DFT results

RPBE//rev-vdW-DF2 predicts that C$_2$H$_5$* dissociation to CH$_3$CH* + H* at the (0001) surface of ruthenium (remark: not checked against measurements) has a Δ$_r$E for separately adsorbed species of -0.38 eV.